Calculated properties

[DFT (r2SCAN)] Ti5Ir (space group No. 123): near-Fermi-level density of states (DOS, window half-width ≈ 0.2 eV) = 1.126 states/eV per atom
[DFT (PBEsol)] Fe2TeS6 (space group P42/mnm), at 20 GPa: near-Fermi-level density of states (DOS, window half-width ≈ 0.4 eV) = 0.631 states/eV per atom, spin polarisation near the Fermi level = -11.31 %, maximum local spin moment = 0.841 μB
[DFT (r2SCAN)] Co4Pd3Ni (space group No. 71): net spin moment = 1.2 Bohr magnetons per atom
[DFT (r2SCAN)] HfTi2GeO8 (space group No. 65): enthalpy of formation = -3.1 eV/atom
[DFT (PBEsol)] Ca2NbN3 (space group C2/c), -2% biaxial strain in the (010) plane: calculated minimum vertical band gap = 2.304 eV
[DFT (PBEsol)] Mg3GaSn4 (space group No. 47), +1% biaxial strain in the (001) plane: near-Fermi-level density of states (DOS, window half-width ≈ 0.2 eV) = 0.444 states/eV per atom, strain energy per atom = 0.854 meV per atom, average in-plane stress (tensile positive) = 0.564 GPa
[DFT (PBEsol)] ZrTa2Fe3 (space group No. 123): near-Fermi-level density of states (DOS, window half-width ≈ 0.2 eV) = 0.759 states/eV per atom, spin polarisation near the Fermi level = 60.80 %, G_VRH = 64.96 GPa, Young's modulus (Voigt–Reuss–Hill average) = 176.4 GPa, elastic tensor component C11 = 325.9 GPa, elastic tensor component C12 = 155.2 GPa
[MACE-MPA-0 (machine-learned potential)] Sc3CoGa (space group No. 194): average volume per atom = 20 Å³ per atom
[DFT (PBEsol)] Gd2Au2In (space group P4/mbm): net spin moment = 2.9 Bohr magnetons per atom
[HLE16] ZnNi2Br6 (space group No. 162): maximum local spin moment = 1.277 μB
[PET-OMat-S (machine-learned potential)] Ti2AlN (space group P63/mmc): average volume per atom = 13 Å³ per atom
[MEAM (force field)] CoFe2Ni5 (space group No. 65): G_VRH = 86.21 GPa, Young's modulus (Voigt–Reuss–Hill average) = 225.2 GPa, isotropic Poisson ratio (VRH) = 0.306, isotropic aggregate VP = 6.001 km/s, aggregate shear-wave velocity VS = 3.174 km/s, Debye temperature from elastic constants = 471.3 K
[rev-vdW-DF2] P4SeO7 (space group No. 2), at 8 GPa: calculated minimum vertical band gap = 2.762 eV
[DFT (PBEsol)] NpSi (space group No. 11), +4.5% biaxial strain in the (100) plane: lattice strain Δd/d0 of the (100) planes = -3.172 %
[DFT (r2SCAN)] Cs2AgGeBr5Cl (space group I4mm): ρ = 4.632 g/cm3, mean NN distance = 2.863 Å, cell length a = 7.695 Å, lattice parameter c = 10.67 Å, avg. NN distance at the Ge site (6 neighbors) = 2.634 Å
[BEEF-vdW] BaV3O8 (space group C2/m), +2% biaxial strain in the (001) plane: calculated energy band gap = 0.0 eV
[r2SCAN+D3(BJ)] C9H7As3 (space group No. 2), at 1 GPa: cell length a = 3.938 Å, lattice parameter b = 9.419 Å, lattice parameter c = 13.18 Å, ρ = 2.391 g/cm3, mean NN distance = 1.254 Å, shortest H nearest-neighbour distance = 1.080 Å
[PBEsol+DMFT] HfTi2Cr2N5 (space group No. 160), R3m order with 10% unlike pairs (remark: not the ground state): calculated energy band gap = 0.0 eV
[DFT (PBEsol)] hcp Ni, +3% uniaxial strain along [0001], other dimensions held: net spin moment = 0.6 Bohr magnetons per atom [experimental value: unstrained Ni (Fm-3m): saturation moment per atom 0.6 μB (bulk value)]
[hybrid DFT (HSE06)] MgAgAlSe3 (space group No. 8): calculated minimum vertical band gap = 1.935 eV, hole effective mass (harmonic mean over directions) = 0.888 mₑ
[BEEF-vdW] Sr3SnS (space group No. 221): average volume per atom = 37 Å³ per atom
[SevenNet-l3i5 (machine-learned potential)] Rb3CrSe4 (space group No. 217) (remark: without LO-TO splitting): ω_max(Γ) = 357 1/cm
[DFT (PBEsol)] Pt4CoNi5 (space group No. 123): elastic tensor component C44 = 139.6 GPa, isotropic Poisson ratio (VRH) = 0.315, isotropic aggregate VP = 5.060 km/s, aggregate shear-wave velocity VS = 2.628 km/s, Debye temperature from elastic constants = 378.3 K
[TPSSh] CsGaSe2 (space group No. 71), at 8 GPa: calculated energy band gap = 2.5 eV
[DFT (PBEsol)] MoCrSb4 (space group No. 8), +2.4% biaxial strain in the (001) plane: average volume per atom = 21 Å³ per atom
[r2SCAN+D3(BJ)] 1T-Gd2CCl2: electron effective mass m* = 0.34 mₑ
[DFT (LDA)] CaPdP (space group No. 194): near-Fermi-level density of states (DOS, window half-width ≈ 0.2 eV) = 0.619 states/eV per atom
[DFT (PBEsol)] CoPt2Fe (space group P4/mmm): near-Fermi-level density of states (DOS, window half-width ≈ 0.2 eV) = 0.942 states/eV per atom, mean carrier speed at the Fermi energy = 3.543 10⁵ m/s, spin polarisation near the Fermi level = -57.18 %, maximum local spin moment = 2.847 μB, orbital magnetic moment of the most magnetic element = 0.071 μB
[MACE-MPA-0 (machine-learned potential)] CeCu2Sn2 (space group No. 139): average volume per atom = 21 Å³ per atom
[DFT (r2SCAN)] YSb2O4Cl (space group P4/mmm): Debye temperature from elastic constants = 375.6 K
[TM] Mn2SSe (space group No. 141) (remark: not the ground state): net spin moment = 2.4 Bohr magnetons per atom
[DFT (r2SCAN)] Mg2SnSe4 (space group No. 121): Debye temperature from elastic constants = 195.0 K